First-principles data

Calculations on ordered Sr$_{1.5}$Ca$_{7.5}$BiTe$_{8}$ [C2/m] (dopant pair: middle) with DFT (r2SCAN) yield a shortest Bi···Bi pair distance d$_{min}$ of 6.299 Å.

With DFT (r2SCAN), we obtain for La6Ag6BiSb5 [Cmc21] (far pair) a shortest Bi···Bi pair distance d$_{min}$ of 8.960 Å.